- LaGdN2 (space group R-3m): r²SCAN CBM effective mass 0.23 m₀
- CrAsSe (space group Pca21): r²SCAN CBM effective mass 0.73 m₀
- Sr3Ce2HfN6 (space group C2/m): r²SCAN CBM effective mass 0.74 m₀
- K2Li2PuS4 (space group C2/m): r²SCAN CBM effective mass 22.00 m₀
- beryllium dihydroxide (space group P41212): r²SCAN CBM effective mass 0.53 m₀
- Zn2MnWO6 (space group P21/c): r2SCAN+U CBM effective mass 2.00 m₀
- americium(III) arsenate (space group I41/a): r²SCAN CBM effective mass 13.00 m₀
- ordered Rb0.5Na1.5S (space group C2/m): r2SCAN+rVV10 CBM effective mass 0.36 m₀